{"formula": "a free-standing (100) film of 8 cation layers cut from tetragonal (P42/nmc) Hf0.5Zr0.5O2", "case": "indexed on a 3.6 × 3.6 × 5.2 Å cell, Hf and Zr in alternate planes, with 1 × (O replaced by NH) on each face per 37 Å² cell", "xc": "r2SCAN+rVV10", "remark": "not checked against measurements; the film left that phase as it relaxed, and what it became depends on the search; sensitive to the arrangement of H; the k-mesh can miss a band edge", "ionisation energy (mean of both faces) [eV]": 5.28, "electron affinity (mean of both faces) [eV]": 1.56, "calculated band gap (counting any surface states) [eV]": 3.72}
{"formula": "amorphous Al2O3 surface with an OH density of 7.2 nm⁻²", "case": "reaction MoCl5 → MoCl4* + Cl* at a full inhibitor layer of methanesulfonic acid (bound by MeSO3H + OH* → CH3SO3* + H2O; 3.6 per nm²), less one molecule per cell,, 1.11 nm² surface unit cell", "xc": "optB88-vdW//r2SCAN+rVV10", "remark": "not checked against measurements; an unconfirmed saddle; one patch of a glass that a learned potential made; the slab has a lower form", "transition-state energy (relative to the separated reactants) [eV]": -0.70, "activation barrier (from the adsorbed state) [eV]": 0.50, "shift of the transition-state energy by the inhibitor (inhibited less uninhibited surface, each at its best site) [eV]": 0.88}